Computed values

When the etch step (*NH)2(*O)SiF + HF(g) → (*NH)2SiF2 + *OH (HF breaking the Si-O back bond, with a neighbouring group of the surface as the proton's relay) on NH₂/OH/NH-terminated a-Si₂N₂O (1.7, 3.4 and 3.4 groups/nm², respectively) (starting coordination of the Si site: 1 F at 1.59 Å + 1 O at 1.64 Å + 2 N at 1.69, 1.71 Å, scissile bond 1.64 Å, A_cell = 1.18 nm²) is calculated with r²SCAN+rVV10 (remark: its edge-sharing tetrahedra may be unusually reactive; one patch of a glass that a learned potential made; one site of one small amorphous model; the surface is metastable, as it has a lower form), the zero-point correction to the reaction energy (from the separated reactants to the product) is 0.08 eV.
When Re_Ir in a-Ir₄₅Ta₅₅ (mean across local environments, one per site) is calculated with r2SCAN meta-GGA (remark: not checked against measurements; a learned potential made the glass; only 2 sites gave a value), the substitution energy (against bulk Re and bulk Ir) is 1.01 eV.
We ran r2SCAN meta-GGA on a Ga atom (with a share of the trapped electrons; neighbours O at 1.87, 1.90 and 1.91 Å; nearest metal Ga at 2.54 Å; 1.59 Å from the defect) at an O vacancy with one H 2.2 Å away (charge -1; as H on metal; the missing O was bonded to 2 Ga and 1 Zn; the metals nearest to the vacant site are Ga at 1.6 Å, Ga at 1.6 Å, Zn at 2.1 Å, Ga at 3.2 Å and Zn at 3.4 Å) in amorphous phase of InGaZnO₄ (3 K/ps quench) (remark: such values missed their lab check; a learned potential made the glass; metals trap two of the electrons, and in HSE06 such forms are almost never as stable as charge +1) and found that its quadrupole coupling C_Q of ⁷¹Ga is -13.1 MHz and its field-gradient asymmetry η is 0.88.
When aqueous-phase [Au(C₂H₃O₂)₂(H₂O)₂]+ (square planar, singlet, ligand bound by 2 carboxyl O; ligand, in any protonation state: acetate) is calculated with ωB97M-V/SMD//B3LYP-D4 with no outer waters, the intrinsic atomic orbital charge on Au is 1.51 e, the mean intrinsic atomic orbital charge per acetate ligand is -0.42 e, the mean intrinsic atomic orbital charge per water ligand is 0.16 e and the intrinsic atomic orbital charge on the most positive H is 0.457 e.
We ran HSE06 hybrid DFT on an O-for-Se substitution adjacent to an interstitial H atom in 2H-tungsten(IV) selenide in P6₃/mmc (2H polytype, at the measured lattice, charge 0, C3v symmetry, local vibrational mode: the 2nd highest of 4, a bend or wag of H across its bond to O, 2-fold degenerate) and found that its harmonic wavenumber (72-site cell, one k-point) is 784 cm-1.
We ran HISS on an O vacancy near the interface of SiO2 on the polar faces of 4H-SiC (model 4) (5.1 Å into the amorphous SiO2 from interface 1, the Si face, (0001), of 4H-SiC against SiO2, total charge 0, reaction: Si-Si + a free H atom → Si• + H-Si, or a bridge of H) (remark: one path at one site in one model; not checked against measurements) and found that its energy of the initial state relative to the neutral site alone and a free H atom is 0.06 eV, its energy of the transition state relative to the neutral site alone and a free H atom is 0.12 eV and its energy of the final state relative to the neutral site alone and a free H atom is -2.41 eV.
When perovskite-phase SrZrO₃ with Mg occupying 1 of the Zr sites and La occupying 2 of the Sr sites in 8 formula units (lowest-energy configuration found, zero stress, space group P1, pseudocubic axes with a ≤ b ≤ c) is calculated with PBEsol on r²SCAN+rVV10 geometries (remark: not checked against measurements), the mean Born effective charge of Sr along a is 2.52 e, the mean Born effective charge of Sr along b is 2.58 e, the mean Born effective charge of Sr along c is 2.52 e, the mean Born effective charge of La along a is 3.82 e, the mean Born effective charge of La along b is 4.01 e and the mean Born effective charge of La along c is 4.33 e.
We ran HSE06 (relaxed in HSE06) + transition-state theory with r²SCAN prefactors on V_O in amorphous In-Ga-Zn-O (In:Ga:Zn = 3:1:1 at. ratio) (average of all samples) (remark: a learned potential made the glass; not checked against measurements) and found that its log10 of the defect's diffusivity in cm²/s (charge +2, at 100 °C) is -19.5.
We ran DD-RSH-CAM on a Re-for-In substitution in tetragonal ordered In₀.₅Al₀.₅P in P4̄m2 (remark: spin-orbit coupling matters here, and is left out; less sure for a partly filled d or f shell) and found that its transition level above valence band (+1/0) is 0.85 eV, its transition level below conduction band (+1/0) is 1.53 eV, its transition level above valence band (0/-1) is 1.98 eV and its transition level below conduction band (0/-1) is 0.39 eV.
We ran harmonic transition-state theory on RPBE//rev-vdW-DF2 on Cl loss from Nb(CH₃)₃Cl₂* to give Nb(CH₃)₃Cl* and Cl* on the Si-terminated (101̄2) facet of NbSi₂ already carrying 5.2 I adatoms per nm² (cell cross-section 1.53 nm^2) (remark: the surface itself rearranges; the layer rearranges into a higher form than its reference, and a lower one may exist; may be too fast, as any rise to the separated fragments isn't counted) and found that its log10 of the reaction probability per collision from the gas (300 °C, if the layer doesn't block it) is -44.6.
We ran BEEF-vdW on rev-vdW-DF2 geometries on an ordered monolayer of the phosphonic acid C2H7O3P (R-PO(OH)2 → RPO3H* + ½ H2, R = ethyl) on unmodified aluminum (111) (coverage 4.15 molecules nm⁻², 2 per surface cell) (remark: this kind of calculation missed its lab check; such changes were mostly too negative; a thicker slab binds a little more weakly) and found that its change in work function on coating is -1.77 eV.
When a Ge-for-Al substitution adjacent to a Zr-for-Al substitution in α-aluminum(III) oxide (charge -1, spin 1/2, about C3 symmetry, nucleus: O with 2 Al at 1.78 to 1.79 Å and 1 Zr at 2.02 Å, 2.63 Å from the atom with the most spin, mean of 3 alike) is calculated with HSE06 hybrid DFT, the isotropic ¹⁷O hyperfine coupling a is 0.63 MHz, the axial ¹⁷O hyperfine coupling b (A∥ = a + 2b) is -2.59 MHz, the quadrupole coupling eQVzz/h of ¹⁷O is -3.62 MHz, the field-gradient asymmetry η is 0.47, the net spin on the atom (in its Voronoi cell) is 0.019 electrons and the net p spin on the atom (in its PAW sphere) is 0.007 electrons.
When V_Ta-mediated Ag_Ta diffusion in cubic elemental tantalum (Ta) in Im3̄m (path: the lowest for long-range travel) is calculated with RPBE (remark: the same calculation in PBEsol missed its lab check), the migration volume (positive if pressure raises the barrier) is 1.7 Å³, the slope of the migration barrier with tensile biaxial strain in the (110) plane (minimum over orientations) is -55 meV/%, the slope of the migration barrier with tensile biaxial strain in the (110) plane (maximum over orientations) is 15 meV/% and the slope of the migration barrier with tensile strain under uniaxial stress along [100] is -5 meV/%.
We ran RPBE on a perfect crystal of L12 Al3Sc (pulled normal to (111) at 0 K with the lateral lattice held and no shear, in its smallest cell, which allows no slip, tension positive) and found that its normal stress (at 0% strain) is 0.0 GPa, its normal stress (at 3% strain) is 4.4 GPa, its normal stress (at 6% strain) is 7.8 GPa, its normal stress (at 9% strain) is 10.1 GPa, its normal stress (at 12% strain) is 11.6 GPa and its normal stress (at 15% strain) is 12.8 GPa.
When decohesion between adjacent (101̄1) planes in rhombohedral lithium metaniobate (LiNbO₃) in R3c (LiNbO₃ prototype, non-planar (stepped) fracture path, in-plane cell vectors 5.50 and 9.11 Å at 94°) is calculated with r²SCAN+rVV10 on r²SCAN geometries (remark: not checked against measurements; may depend on the slab's thickness; the slab may have begun to change phase, so it may depend on the thickness), the relaxed work of separation (both faces together, for the lowest structure found in r2SCAN) is 2.60 J/m².
We ran transition-state theory with Eckart tunneling on r²SCAN-D4//ωB97X-D3(BJ) on the gas-phase protolytic ligand exchange SiI(CH₃)₂(N(CH₃)₂) + HI → SiI₂(CH₃)(N(CH₃)₂) + CH₄ (remark: the same calculation in ωB97M-V missed its lab check on rates) and found that its log10 of the rate constant in cm³ molecule⁻¹ s⁻¹ (100 °C, high-pressure limit) is -36.1, its log10 of the rate constant in cm³ molecule⁻¹ s⁻¹ (200 °C, high-pressure limit) is -31.4, its log10 of the rate constant in cm³ molecule⁻¹ s⁻¹ (300 °C, high-pressure limit) is -28.3 and its log10 of the rate constant in cm³ molecule⁻¹ s⁻¹ (400 °C, high-pressure limit) is -26.1.
We ran PW6B95-D3(BJ)//ωB97X-D3(BJ) on the initial complex of WO₂Cl₂ with Al(C₂H₅)₃ on the gas-phase ligand-exchange pathway to WO₂(C₂H₅)Cl + Al(C₂H₅)₂Cl (spin-zero state) (remark: not checked against measurements) and found that its enthalpy at 298 K relative to the separated reactants is -73.8 kJ/mol.
When the gas-phase abstraction Ni(tmeda)Cl2 + OH → Ni(CH3N(CH2)CH2CH2N(CH3)CH3)Cl2 + H2O (tmeda: tetramethylethylenediamine) is calculated with transition-state theory with Eckart tunneling on PBE0-D3(BJ)//ωB97X-D3(BJ) (ωB97X-V for some structures) (remark: not checked against measurements; spin-contaminated), the log10 of the rate constant in cm³ molecule⁻¹ s⁻¹ (100 °C, high-pressure limit) is -16.6, the log10 of the rate constant in cm³ molecule⁻¹ s⁻¹ (200 °C, high-pressure limit) is -16.2, the log10 of the rate constant in cm³ molecule⁻¹ s⁻¹ (300 °C, high-pressure limit) is -15.8 and the log10 of the rate constant in cm³ molecule⁻¹ s⁻¹ (400 °C, high-pressure limit) is -15.6.
We ran HSE06 on r²SCAN+rVV10 geometries on polar orthorhombic (Pca21) ZrO2 with Ca on 6.25% of the cation sites and compensating vacancies on 3.12% of the O sites ((001) film at +2% biaxial strain, one quasi-random Zr30Ca2O62 cell, uniform polarization reversal with the polar and spacer layers swapping roles) (remark: the polar phase is strongly distorted) and found that its calculated band gap (at the transition state) is 5.23 eV.
We ran r²SCAN+rVV10 on a neutral Se atom on Ge's site in (110) face of germanium capped with hydrogen atoms (periodic surface cell, 1.36 nm²) (remark: this method missed its lab check; includes a rearrangement of the surface) and found that its segregation energy from the sixth atomic layer to the second atomic layer (negative if favourable) is -0.46 eV.
When an ordered monolayer of the phosphonic acid C12H24F3O3P (R-PO(OH)2 → RPO3H* + ½ H2, R = 12,12,12-trifluorododecyl) on bare Co(0001) (4.76 molecules per nm², 1 per cell) is calculated with rev-vdW-DF2 (remark: not checked against measurements; uncertain by about 0.2 μB), the change in the ferromagnetic slab's spin moment on coating is 0.1 μB per molecule.
We ran DFT (PBEsol) on the band of the Si-Si stretch of SiH3 bonded to Si (mixed with the motion of the slab's own bonds; one mode per cell) at the reacting site after the step Si2H6(g) → SiH3* + SiH3* (at two bonded surface atoms (bare Si and bare Ge)) on otherwise H-saturated Si(110) surface (supercell cross-section 1.3 nm²) (remark: not checked against measurements; the product may have lower forms; less sure, as it couples to atoms that were held) and found that its infrared intensity (per cell, field normal to the surface) is 0.0 km/mol.
We ran PW6B95-D3(BJ)//ωB97X-D3(BJ) on the bimolecular gas-phase exchange RhF₆ + SiH₂I₂ → RhF₅I + SiH₂FI (remark: not checked against measurements; DFT didn't confirm the whole path) and found that its transition-state enthalpy at 298 K (relative to the separated reactants, quartet path, step 2 of 2) is -192.0 kJ/mol.
We ran harmonic transition-state theory on RPBE//rev-vdW-DF2 on the reaction Al(C2H5)3* → Al(C2H5)2* + C2H5* on Al-terminated Al3Ta(110) precovered with 5.0 C2H5 per nm² (1.4 nm² cell) (remark: it may split as it lands; the layer rearranges into a higher form than its reference, and a lower one may exist; no saddle, and the path may rise further; may be too fast, as any rise to the separated fragments isn't counted; the reactant is unbound in this method, so this means little) and found that its log10 of the forward rate constant in s⁻¹ (200 °C) is -35.1, its log10 of the forward rate constant in s⁻¹ (300 °C) is -27.5 and its log10 of the forward rate constant in s⁻¹ (400 °C) is -22.2.
We ran r2SCAN meta-GGA on Pd migration by the vacancy mechanism in Ta2C in P-3m1 (on Ta's site, paired with a vacancy of Ta) and found that its magnetic moment of Pd (in the lowest state) is 0 μB, its relaxation volume (in the lowest state) is -3.7 Å³, its shortest Pd-C distance (in the lowest state) is 2.28 Å and its shortest Pd-Ta distance (in the lowest state) is 2.96 Å.
When loss of PF₃ from adsorbed CoH(PF₃)₄, giving CoH(PF₃)₃* and PF₃*, on Si-terminated CoSi₂(111) already carrying 2.7 N(CH₃)₂ per nm² (cell cross-section 1.49 nm^2) is calculated with r²SCAN+rVV10//rev-vdW-DF2 (remark: the same calculation in rev-vdW-DF2 missed its lab check on clean surfaces' barriers), the activation barrier from the adsorbed reactant is 1.70 eV, the energy of the transition state relative to the gas-phase reactant is 0.77 eV and the energy of the transition state less that on the clean surface, both relative to the gas is -0.52 eV.
When SiH₂I₂* → SiHI₂* + H* on Si-terminated PtSi(011) (b < a < c) with 15.8 Si nm⁻² preadsorbed (cell cross-section 1.58 nm^2) is calculated with harmonic transition-state theory on RPBE//rev-vdW-DF2 (remark: the surface itself rearranges; the layer rearranges into a lower form than its reference; an adsorbed state may be short-lived; the search may have missed a lower arrangement of the layer), the log10 of the backward rate constant in s⁻¹ (300 °C, per site at unit coverages) is -0.9.
When an O atom (bonded to 1 In, 1 Ga and 1 Zn; 3.14 Å from the defect) at an O vacancy holding two H (charge +2; as one H on metal and a hydroxyl; the missing O was bonded to 2 In and 1 Ga; nearest metals Ga at 1.8 Å, In at 2.3 Å, In at 2.4 Å, Zn at 3.4 Å and Zn at 3.7 Å) in non-crystalline In–Ga–Zn oxide with [In]:[Ga]:[Zn] = 5:1:6 is calculated with r2SCAN meta-GGA (remark: not checked against measurements; a learned potential made the glass; without the cell's charged background, about 0.2 eV higher per unit of positive charge; with the core hole its sign may differ), the initial-state O 1s binding-energy shift (relative to its element's mean in the defect-free film) is -0.07 eV and the initial-state O 1s binding-energy shift (relative to the same atom without the defect) is 0.13 eV.
We ran r²SCAN+rVV10//rev-vdW-DF2 on CH₃C* dissociation to CH₂C* + H* on the Ti₅Si₃(0001) surface exposing both Si and Ti (remark: not checked against measurements; run without spin, with rev-vdW-DF2's change with spin added; the program warned about an electronic state; an adsorbed atom has sunk below the surface) and found that its reaction energy (each species adsorbed separately) is -0.98 eV.
We ran ωB97M-V/SMD//B3LYP-D4 on the aqueous cleavage of the Si-N bond of Si(NH2)2F-N(SiH3)2 (a cluster model of silicon nitride) by water (helped by NH3) (3 further explicit waters, etchant at 1 mol/L, associative path) (remark: this method missed its lab check; in ωB97M-V/SMD it lies below a neighboring minimum, so is no barrier from that side) and found that its Gibbs energy of the second transition state relative to the separated reactants (H transfer, 25 °C) is 35.8 kJ/mol, its Gibbs energy of the third transition state relative to the separated reactants (H transfer, 25 °C) is 22.6 kJ/mol, its Gibbs energy of the fourth transition state relative to the separated reactants (H transfer, 25 °C) is 33.2 kJ/mol and its Gibbs energy of the sixth transition state relative to the separated reactants (H transfer, 25 °C) is 26.4 kJ/mol.
We ran HSE06 on r²SCAN geometries on an H on metal at an O vacancy holding one H (charge -1; with two electrons trapped on metals) in non-crystalline In–Ga–Zn oxide with [In]:[Ga]:[Zn] = 1:4:1 (remark: such values missed their lab check, which had only other elements; a learned potential made the glass; some sites may ionize in a larger cell; some sites include a lasting rearrangement of the glass; most sites are probably less stable than at charge +1) and found that its size of the quadrupole coupling C_Q of ²H (mean over the 5 sites where it's bonded to 1 Ga and 1 Zn) is 0.071 MHz.
When the protonolysis reaction In(CH₃O)₂(CH₃)(g) + CH₃OH(g) → In(CH₃O)₃(g) + CH₄(g) is calculated with ωB97M-V//ωB97X-D3(BJ), the Eckart tunneling factor at the highest transition state (100 °C) is 5.3, the Eckart tunneling factor at the highest transition state (200 °C) is 2.6, the Eckart tunneling factor at the highest transition state (300 °C) is 1.9 and the Eckart tunneling factor at the highest transition state (400 °C) is 1.6.